Computed values

## orthorhombic Cs10BiAsS8Cl4 (space group Imm2)
HSEsol results
magnetization M: 0.00 Bohr magnetons per atom

## monoclinic Sc8RuV7O32 (space group C2)
DFT-r2SCAN results
magnetization M: 0.00 Bohr magnetons per atom

## tetragonal DyNi2As2 (space group I4/mmm)
DFT-PBEsol results
remark: 4f moments left out
magnetization M: 0.00 Bohr magnetons per atom

## rhombohedral AgPbBr3 (space group R3c)
r²SCAN+rVV10 results
magnetization M: 0.00 Bohr magnetons per atom

## Ba15PbZr12Ti4O48 (space group R3m)
r²SCANh results
magnetization M: 0.00 Bohr magnetons per atom

## tetragonal AgPb11Sn4Te16 (space group I4/mmm)
DFT-PBEsol results
magnetization M: 0.00 Bohr magnetons per atom

## tetragonal LiGa3As2Te2 (space group P-4m2)
DFT-r2SCAN results
magnetization M: 0.00 Bohr magnetons per atom

## orthorhombic ordered Mg0.5Zn0.5Se (space group Pmn21)
HSEsol results
magnetization M: 0.00 Bohr magnetons per atom